We ran r2SCAN on Fe6RhPd12 (R-3, no. 148) and found that its Fe 3d PDOS per atom integrated over occupied states is 6.5, its barycentre of the filled part of the Fe 3d band referenced to the Fermi energy is -3.53 eV, its Rh 4d PDOS per atom integrated over occupied states is 8.3, its barycentre of the filled part of the Rh 4d band referenced to the Fermi energy is -2.30 eV, its Pd 4d PDOS per atom integrated over occupied states is 9.3 and its barycentre of the filled part of the Pd 4d band referenced to the Fermi energy is -3.19 eV.